Calculated properties

Measurements on ScAlO3 (perovskite, Pnma) find a density of 4.28 g/cm³.
Q: What does r2SCAN give for scandium aluminate (Pm3̄m)?
A: The density is 4.238 g/cm³, the mean distance to the nearest neighbour is 1.954 Å, the lattice constant a is 3.609 Å and the mean distance from the Sc site to its 12 nearest neighbours is 2.552 Å.

Q: What does vdW-DF-C09 give for alpha-tantalum hemicarbide (P3̄m1) (remark: without LO-TO splitting)?
A: The highest zone-center phonon frequency is 667 cm-1.

Q: What does HSE06 give for Sr₄HfPbO₈ (P2/m)?
A: The volume is 15.2 Å³/atom.

Q: What does PBEsol give for C40 vanadium disilicide (P6₂22) (+2% biaxial strain in the (11-20) plane, other dimensions held) (remark: without LO-TO splitting)?
A: The highest zone-center phonon frequency is 395 cm-1.

Q: What does HSE06 give for MgCdZn2S4 (R3m)?
A: The computed band gap is 2.80 eV.

Task: estimate the PBEsol result for BaSr₃Zn₄O₈ (Pm) (remark: doubtful).
Answer: hole mass (harmonic mean over directions) 1.675 m_e

Task: estimate the PBEsol result for SnGe5Si2 (P3m1).
Answer: density of states within about 0.2 eV of the Fermi level 0.089 states/eV per atom

Q: What does MACE-MPA-0 (machine-learned potential) give for CdSnSiO₅ (C2/c) (at 4 GPa)?
A: The volume is 12.2 Å³/atom.

Q: What does OFR2 give for BaNi₃ (R3̄m)?
A: The volume is 18.8 Å³/atom.

Q: What does PBEsol give for TaNb₂W₂Mo (Amm2)?
A: The density of states within about 0.2 eV of the Fermi level is 0.622 states/eV per atom, the shear modulus (Hill average) is 90.91 GPa, the Young's modulus (Hill average) is 243.0 GPa, the Drude plasma energy (mean over directions) is 7.302 eV, the resistivity times mean free path, ρλ (mean over directions) is 7.394 10⁻¹⁶ Ω m² and the Poisson's ratio (Hill average) is 0.336.

Task: estimate the r2SCAN+SOC result for MoPd₂Ir (Cmcm).
Answer: volume 14.7 Å³/atom

Task: estimate the OFR2 result for Mo₂P₃ (P6̄m2).
Answer: volume 15.5 Å³/atom

Task: estimate the r2SCAN result for ZrIr2In (Pmmm).
Answer: lattice constant a 3.114 Å, lattice constant b 3.633 Å, lattice constant c 6.099 Å, density 14.21 g/cm³ and mean distance to the nearest neighbour 2.834 Å

Task: estimate the HSE06 result for FrCs₂I₂Br (Cm).
Answer: computed smallest direct gap 4.736 eV

Q: What does r2SCAN give for Ga₄PBi₃ (R3m)?
A: The formation energy is -0.05 eV/atom.

Q: What does SevenNet-l3i5 (machine-learned potential) give for BaCdOS (P63mc)?
A: The lowest optical phonon at the zone centre (negative if imaginary) is 41.76 cm⁻¹.